Simulation summary

bare W(110) slab, tetrakis(dimethylamido)hafnium adsorbed on a full inhibitor layer of p-toluidine (bound by toluidine → C7H8N* + ½ H2; 2.0 per nm²), 1.48 nm² cell; rev-vdW-DF2//r2SCAN+rVV10 (remark: not checked against measurements); non-dissociative adsorption energy (negative if bound): -0.83 eV
hydroxylated monoclinic ZrO2(-111), with 4.5 bridging OH per nm², carrying the product of O-H* + Ru(tmm)(CO)3 → O-Ru(CO)3(tmm·H)*, H2 adsorbed, 1.33 nm² cell; r2SCAN+rVV10 (remark: not checked against measurements); non-dissociative adsorption energy (negative if bound): -0.17 eV
amorphous SiO<sub>2</sub> with 4.1×10¹⁴ OH/cm², Mo(C6H6)2 adsorbed on a full inhibitor layer of bis(dimethylamino)dimethylsilane (bound by SiMe2(NMe2)2 + H* → SiC4H12N* + C2H7N; 2.1 per nm²), less one molecule per cell,, 1.45 nm² cell; HSE06-D3(BJ)//r2SCAN+rVV10 (remark: not checked against measurements; a structure isn't fully relaxed; one patch of a glass that a learned potential made; the reference layer relaxed to a lower form; the slab has a lower form); non-dissociative adsorption energy (negative if bound): -0.80 eV
bare Cu(111), HfCl4 adsorbed on a full inhibitor layer of acetic acid (bound by AcOH → C2H3O2* + ½ H2; 6.7 per nm²), less one molecule per cell,, 1.48 nm² cell; rev-vdW-DF2//r2SCAN+rVV10 (remark: not checked against measurements; the inhibitors move aside, over an unknown barrier); non-dissociative adsorption energy (negative if bound): -1.82 eV
bare Ru(0001) slab, bis(ethylcyclopentadienyl)ruthenium adsorbed on a full inhibitor layer of 1,3-dimethylimidazol-2-ylidene (bound by IMe → C5H7N2* + ½ H2; 3.8 per nm²), 1.57 nm² cell; rev-vdW-DF2//r2SCAN+rVV10 (remark: not checked against measurements); non-dissociative adsorption energy (negative if bound): -0.59 eV
amorphous Si3N4 with 4.3 NH2 and 4.3 NH per nm², H2 adsorbed on a full inhibitor layer of butanoic acid (bound by nPrCOOH + NH2* → C4H7O2* + NH3; 4.3 per nm²), 1.16 nm² cell; optB88-vdW//r2SCAN+rVV10 (remark: r2SCAN+rVV10 missed its lab check on layers' densities and losses; one patch of a glass that a learned potential made; the slab has a lower form); non-dissociative adsorption energy (negative if bound): -0.12 eV
amorphous HfO2 with 6.7 OH per nm², HfI4 adsorbed on a full inhibitor layer of bis(dimethylamino)dimethylsilane (bound by SiMe2(NMe2)2 + H* → SiC4H12N* + C2H7N; 1.7 per nm²), 1.19 nm² cell; r2SCAN+rVV10 (remark: not checked against measurements; one patch of a glass that a learned potential made); non-dissociative adsorption energy (negative if bound): -0.61 eV
amorphous Al<sub>2</sub>O<sub>3</sub> with 7.2×10¹⁴ OH/cm², H2 adsorbed on a full inhibitor layer of trichloro(propyl)silane (bound by Si(nPr)Cl3 + H* → SiC3H7Cl2* + HCl; 2.7 per nm²), 1.11 nm² cell; optB88-vdW//r2SCAN+rVV10 (remark: r2SCAN+rVV10 missed its lab check on layers' densities and losses; one patch of a glass that a learned potential made; the slab has a lower form); non-dissociative adsorption energy (negative if bound): -0.17 eV
bare Mo(110) slab, bis(acetylacetonato)dioxomolybdenum adsorbed on a full inhibitor layer of (dimethylamino)trimethylsilane (bound by SiMe3(NMe2) → SiC5H14N* + ½ H2; 2.0 per nm²), less one molecule per cell,, 1.54 nm² cell; r2SCAN+rVV10 (remark: not checked against measurements); non-dissociative adsorption energy (negative if bound): -5.73 eV
TiN(100) (clean surface), (2,4-dimethylpentadienyl)(ethylcyclopentadienyl)ruthenium adsorbed on a full inhibitor layer of aniline (bound by aniline → C6H6N* + ½ H2; 4.5 per nm²), 1.78 nm² cell; rev-vdW-DF2//r2SCAN+rVV10 (remark: not checked against measurements; its electronic state is in doubt); non-dissociative adsorption energy (negative if bound): -0.48 eV
amorphous TiO2 with 4.1 OH per nm², trichloro(cyclopentadienyl)hafnium adsorbed, 1.46 nm² cell; r2SCAN+rVV10 (remark: not checked against measurements; one patch of a glass that a learned potential made); non-dissociative adsorption energy (negative if bound): -1.82 eV